First-principles data

| formula | symmetry | theory | shear modulus [GPa] | Young's modulus E [GPa] |
|---|---|---|---|---|
| SnGeSeS | Pmc21 | r2SCAN+rVV10 | 22 | 54 |
| Fe2Pt2O7 | C2/c | r2SCAN+U | 90 | 239 |
| (SF3)(BF4) (trifluorosulfonium tetrafluoroborate) | R3, No. 146 | r2SCAN+rVV10 | 3 | 8 |
| HfTa4WN6 | P3 | r²SCAN | 189 | 474 |
| TiV3O8 | P1 | r2SCAN+U | 62 | 166 |
| Ga2LiSbTe2 | I-4m2, No. 119 | r2SCAN+rVV10 | 18 | 48 |
| Ag2PtPdMg4 | P4/mmm, No. 123 | r2SCAN+rVV10 | 36 | 96 |
| Bi2TeSe | R-3m, No. 166 | r2SCAN+rVV10 | 13 | 36 |
| Ca2SnSiO4I2 | P-1 | r²SCAN | 13 | 34 |
| Mo3HfPb4O15 | P21, No. 4 | r2SCAN+U | 23 | 57 |
| α-thorium orthosilicate | - | r²SCAN | 61 | 164 |
| ZnNi3O2(SeO3)2 | R-3m | r2SCAN+U | 37 | 98 |
| CaLi2As | R3m, No. 160 | r²SCAN | 28 | 67 |
| Al3ScN4 | Pmn21, No. 31 | GGA-PBEsol | 83 | 217 |
| IrOs4Ru2 | P63/mmc, No. 194 | r²SCAN | 241 | 601 |
| TaSc2C3 | Immm, No. 71 | r²SCAN | 145 | 355 |
| Li5Ag(PO4)2 | Pm | r²SCAN | 38 | 97 |
| CuAsS | Imm2, No. 44 | r2SCAN+rVV10 | 36 | 94 |
| Cd7ZnTe8 | F-43m | r2SCAN+rVV10 | 15 | 39 |
| Sr2LaGe3O9 | P-3m1 | r2SCAN+rVV10 | 115 | 286 |
| ZnMnS2 | P-4m2 | r2SCAN+rVV10 | 25 | 66 |
| Co3Pb2BaGe3O12 | P63, No. 173 | r2SCAN+U | 23 | 62 |
| Y3LiS4 | Pm-3m, No. 221 | r²SCAN | 55 | 136 |
| Be3AgCu5Li | P4mm, No. 99 | r²SCAN | 50 | 130 |
| Ir3Pt2Tl2KTe10 | C2/m, No. 12 | r²SCAN | 19 | 49 |
| Sb2TeS2 | Pnma, No. 62 | r2SCAN+rVV10 | 11 | 28 |
| PtNiO3 | C2/m, No. 12 | r2SCAN+U | 70 | 185 |
| CaCo5O10 | P-1 | r2SCAN+U | 53 | 134 |
| BaGe2P2 | P42mc, No. 105 | r²SCAN | 35 | 86 |
| LaTe | P-6m2 | GGA-PBEsol | 28 | 72 |
| LiLu4MgPt4Bi5 | P3m1 | r²SCAN | 38 | 99 |
| Cu3Mg2Ge | R-3m, No. 166 | r²SCAN | 63 | 158 |